First-principles data

| compound | symmetry | method | result |
|---|---|---|---|
| manganese hafnium oxide MnHfO3 | R-3 | r²SCANh | largest atomic moment 4.22 μB; magnetisation 0.00 T; lead of parallel spins over the best other order -13 meV per magnetic atom |
| intermetallic Fe2Ru3Ga | P-3m1 | r2SCAN | largest atomic moment 3.12 μB; magnetisation 0.00 T; size of the spin polarisation at Fermi level 0.00 %; lead of parallel spins over the best other order -59 meV per magnetic atom |